## MgS (No. 186)
r2SCAN meta-GGA results
heat of formation: -1.7 eV per atom
observed: MgS (Fm-3m): formation enthalpy = -346 kJ/mol (298.15 K)

## ordered HfSe0.5Te1.5 (No. 164)
r2SCAN meta-GGA results
remark: doubtful: it includes the strain energy of another functional's geometry
heat of formation: -1.1 eV per atom

## Fe2PtNi5 (No. 55)
GGA-PBEsol results
heat of formation: -0.1 eV per atom

## PtNiS4 (No. 10)
DFT-LDA results
remark: doubtful: it includes the strain energy of another functional's geometry
heat of formation: -0.5 eV per atom

## Hf3ZrO (Pm-3m)
MACE-MPA-0 (machine-learned potential) results
heat of formation: -1.1 eV per atom

## ZrRh2 (Pnma)
HSE06 hybrid DFT results
remark: doubtful: it includes the strain energy of another functional's geometry
heat of formation: -0.9 eV per atom

## PtV2Se6 (No. 12)
rVV10 results
heat of formation: -0.5 eV per atom

## Ti3Sn (No. 139)
optPBE-vdW results
remark: doubtful: it includes the strain energy of another functional's geometry
heat of formation: -0.3 eV per atom

## Ru4IrNiAl4 (No. 99)
DFT-LDA results
remark: doubtful: it includes the strain energy of another functional's geometry
heat of formation: -0.5 eV per atom

## Ir4CuAuZn6 (No. 12)
PET-OMAD-S (machine-learned potential) results
heat of formation: -0.2 eV per atom

## Sr3PtAl2InSn2 (No. 38)
r2SCAN meta-GGA results
heat of formation: -0.7 eV per atom

## Nb4W2Si3Ge (No. 38)
r2SCAN meta-GGA results
heat of formation: -0.5 eV per atom

## Sc2Ti2Cu8In3Ga (I4/mmm)
PET-OMat-S (machine-learned potential) results
heat of formation: -0.1 eV per atom

## Hf6Sn2Ge (No. 189)
SevenNet-0 (machine-learned potential) results
heat of formation: -0.5 eV per atom

## Ca2CdO3 (No. 164)
r2SCAN meta-GGA results
heat of formation: -2.6 eV per atom

## TiCoAl (No. 194)
HSE06 hybrid DFT results
remark: doubtful: it includes the strain energy of another functional's geometry
heat of formation: -0.3 eV per atom

## Mg2Cd3S3Se2 (No. 160)
PET-MAD-S 1.6+D3(BJ) (machine-learned potential) results
heat of formation: -1.1 eV per atom

## Mg4IrCu (No. 123)
GGA-PBEsol results
heat of formation: -0.1 eV per atom

## ZrMn6AlIn3Sn2 (No. 187)
r2SCAN meta-GGA results
heat of formation: -0.1 eV per atom

## Sn2La3BiPb2O12 (No. 146)
MACE-MPA-0+D3(BJ) (machine-learned potential) results
heat of formation: -2.3 eV per atom

## Au2Sn (I4/mmm)
HSE06 hybrid DFT results
remark: doubtful: it includes the strain energy of another functional's geometry
heat of formation: -0.1 eV per atom

## CaMgGa2Al (I-4m2)
DFT-LDA results
remark: doubtful: it includes the strain energy of another functional's geometry
heat of formation: -0.4 eV per atom

## CdSn3Te4 (Pm-3m)
MACE-MPA-0 (machine-learned potential) results
heat of formation: -0.3 eV per atom

## HfTiRh2Si2 (No. 31)
vdW-DF-cx results
heat of formation: -1.0 eV per atom

## Ni2AuIn2 (No. 127)
r2SCAN meta-GGA results
heat of formation: -0.1 eV per atom

## IrPTe (Pmn21)
PET-MAD-S 1.6+D3(BJ) (machine-learned potential) results
heat of formation: -0.6 eV per atom

## InAlGaAs2Sb (P1)
r2SCAN+rVV10 results
heat of formation: -0.4 eV per atom

## Hf5Ru4In (P4/mmm)
MS-PBEl results
remark: doubtful: it includes the strain energy of another functional's geometry
heat of formation: -0.7 eV per atom

## LaRhPdP2 (No. 129)
r2SCAN meta-GGA results
heat of formation: -1.2 eV per atom

## Sc6S5 (No. 12)
optB88-vdW results
heat of formation: -2.0 eV per atom

## Ti3MoRu2 (No. 123)
PET-OMat-S (machine-learned potential) results
heat of formation: -0.5 eV per atom

## Pt4Cu3Al (C2/m)
r2SCAN+SOC results
remark: doubtful: it includes the strain energy of another functional's geometry
heat of formation: -0.5 eV per atom